Simulation summary

## Ba$_3$Ru$_2$O$_7$ (I4/mmm), double counting: following, kelvin: 600
r2SCAN+DMFT at 600 K results
magnetic-ion character at the poorer band edge in DMFT, set to 0 if gapless or if a wide band determines the gap: 0.00 %

## CaCu$_3$Fe$_2$Sb$_2$O$_{12}$ (Pn$\bar{3}$), double counting: following, kelvin: 600
PBEsol+DMFT at 600 K results
magnetic-ion character at the poorer band edge in DMFT, set to 0 if gapless or if a wide band determines the gap: 3 %